First-principles data

In5Sc4Sr (space group #123) by r²SCAN => Drude plasma energy ħΩ_p 2.97 eV, rms electron group velocity at E_F 3.54 ×10⁵ m/s, bulk resistivity × electron mean free path 23.8 ×10⁻¹⁶ Ω m², minimum plasma energy ħω_p 1.88 eV, highest plasma frequency ω_p in any direction 3.38 eV, best-axis ρλ 17.7 ×10⁻¹⁶ Ω m²